DFT results

Task: estimate the PET-OMat-S (machine-learned potential) result for Be₄IrAl in F-43m.
Answer: ΔH_f -0.59 eV/atom

Q: What does PET-OMat-S (machine-learned potential) give for MnRu2Sb in P4/mmm?
A: The bulk modulus B_0 is 192 GPa.

Q: What does DFT (PBEsol) give for VWB₄ in Pmmm (superlattice with a 1 + 1 repeat)?
A: The electronic DOS in a window of about ±0.4 eV centered on the Fermi energy is 0.461 states/eV per atom, the Voigt–Reuss–Hill shear modulus is 201.5 GPa, the Young's modulus (Voigt–Reuss–Hill average) is 500.3 GPa, the ν_H is 0.241, the longitudinal wave velocity of the polycrystalline aggregate is 7.938 km/s and the transverse acoustic velocity v_T in polycrystalline form is 4.635 km/s.

Task: estimate the DFT (r2SCAN) result for MgSiAsP in I2₁2₁2₁ (superlattice with a 1 + 1 repeat).
Answer: ΔH_f -0.47 eV/atom

Task: estimate the DFT (r2SCAN) result for KGaS2 in C2.
Answer: hole effective mass m_h* harmonically averaged over directions 1.921 m_0

Task: estimate the hybrid DFT (HSE06) result for PdRu in P-6m2 (superlattice with a 3 + 3 repeat).
Answer: volume 14.0 A^3/atom

Task: estimate the LAK result for Ca6Mg2CN in P4/mmm (1 + 1 superlattice) (remark: doubtful: it includes the strain energy of another functional's geometry).
Answer: ΔH_f -0.14 eV/atom

Task: estimate the DFT (r2SCAN) result for ordered YSi₀.₅Ge₀.₅ in Amm2 (superlattice with a 3 + 3 repeat).
Answer: density ρ 5.210 g/cm³, mean nearest-neighbour (NN) spacing 2.753 Å, cell parameter a 11.68 Å, cell parameter along the b axis 4.284 Å, unit-cell edge length c 10.65 Å and avg. distance from Si to its 2 NNs 2.516 Å